{"compound": "chalcopyrite CuGaS2", "space_group": "No. 122", "system": "Ge_{S} defect, 1 of 16 replaced", "method": "DFT (LDA)", "remark": "doubtful: it includes the strain energy of another functional's geometry", "substitutional energy [eV]": 2.73}
{"compound": "FePd5Au2", "space_group": "No. 139", "system": "Cr_{Fe} defect, 1 of 4 replaced", "method": "MACE-MPA-0 (machine-learned potential)", "substitutional energy [eV]": -0.08}
{"compound": "CdZn3STe3", "space_group": "Pm", "system": "I substituting for Te (site 3 of 6), 1 in 12", "method": "DFT-r2SCAN", "substitutional energy [eV]": 1.19}
{"compound": "Ca2MoN3", "space_group": "No. 2", "system": "O_{N} defect (site 2 of 3), 1 of 18 replaced", "method": "DFT-PBEsol", "substitutional energy [eV]": -1.44}
{"compound": "CaF2", "space_group": "No. 62", "system": "Sc_{Ca} defect, 1 of 8 replaced", "method": "DFT-PBEsol", "substitutional energy [eV]": 2.45}
{"compound": "CaMgPd2Si2", "space_group": "No. 164", "system": "Zn_{Pd} defect, 1 of 18 replaced", "method": "optB86b-vdW", "remark": "doubtful: it includes the strain energy of another functional's geometry", "substitutional energy [eV]": 1.11}
{"compound": "Ca2SnO4", "space_group": "Imma", "system": "Bi substituting for Sn, 1 in 4", "method": "DFT-HSE06", "remark": "doubtful: it includes the strain energy of another functional's geometry", "substitutional energy [eV]": 2.95}
{"compound": "alpha-HgS", "system": "Ge_{S} defect, 1 of 12 replaced", "method": "r2SCAN+D3(BJ)", "substitutional energy [eV]": 2.25}
{"compound": "ZrNb2MoS8", "space_group": "No. 156", "system": "Bi_{Nb} defect (site 1 of 2), 1 of 6 replaced", "method": "rVV10", "substitutional energy [eV]": 4.00}
{"compound": "BaN6", "space_group": "No. 11", "system": "As_{N} defect (site 5 of 6), 1 of 48 replaced", "method": "MACE-MPA-0 (machine-learned potential)", "substitutional energy [eV]": 2.75}
{"compound": "Sc4As3S", "space_group": "Cmmm", "system": "V substituting for Sc (next to 4 As and 2 S), 1 in 16", "method": "DFT-PBEsol", "substitutional energy [eV]": 2.82}
{"compound": "Rh2In9", "space_group": "No. 14", "system": "Co_{Rh} defect, 1 of 8 replaced", "method": "DFT-PBEsol", "substitutional energy [eV]": 1.25}
{"compound": "AuCu2GaTe4", "space_group": "No. 121", "system": "Si_{Ga} defect, 1 of 4 replaced", "method": "DFT-HSE06", "substitutional energy [eV]": 0.47}
{"compound": "AlN", "space_group": "F-43m", "system": "Na substituting for Al, 1 in 27", "method": "r2SCAN+rVV10", "substitutional energy [eV]": 7.37}
{"compound": "Ga2Al3N3P2", "space_group": "R3m", "system": "S substituting for P (next to 1 Al and 3 Ga), 1 in 8", "method": "DFT-r2SCAN", "substitutional energy [eV]": -0.55}
{"compound": "TaCoCuAl", "space_group": "No. 216", "system": "Ir_{Co} defect, 1 of 8 replaced", "method": "DFT-HSE06", "substitutional energy [eV]": -1.79}
{"compound": "Ni6In2C", "space_group": "No. 123", "system": "Ge_{C} defect, 1 of 4 replaced", "method": "r2SCAN+rVV10", "remark": "doubtful: it includes the strain energy of another functional's geometry", "substitutional energy [eV]": 0.73}
{"compound": "1T-PdTe2", "system": "Cr_{Pd} defect, 1 of 9 replaced", "method": "DFT-PBEsol", "substitutional energy [eV]": 0.91}
{"compound": "A15 Cr3Ge", "system": "Al_{Ge} defect, 1 of 8 replaced", "method": "DFT-HSE06", "substitutional energy [eV]": 0.20}
{"compound": "hexagonal Mg3BN3", "system": "Pd_{B} defect, 1 of 8 replaced", "method": "DFT-PBEsol", "substitutional energy [eV]": 5.29}
{"compound": "Ta2Si", "space_group": "No. 140", "system": "Mn_{Si} defect, 1 of 8 replaced", "method": "PET-OMat-S (machine-learned potential)", "substitutional energy [eV]": 1.17}
{"compound": "CaMg2Zn9", "space_group": "C2/m", "system": "Al substituting for Zn (site 2 of 3), 1 in 27", "method": "DFT-r2SCAN", "substitutional energy [eV]": 0.24}
{"compound": "Ir3In7", "space_group": "No. 229", "system": "Ni_{Ir} defect, 1 of 12 replaced", "method": "BEEF-vdW", "substitutional energy [eV]": -0.09}
{"compound": "cubic CsYbBr3", "space_group": "Pm-3m", "system": "Cl substituting for Br, 1 in 24", "method": "SevenNet-l3i5 (machine-learned potential)", "substitutional energy [eV]": -0.39}